Sc3In3TiSe8 [R-3m], Cd substituting for In, 1 in 6 by r²SCAN+D3(BJ)-ATM => net μ$_{spin}$ per cell 1.031 Bohr magnetons, maximum local spin moment 0.435 Bohr magnetons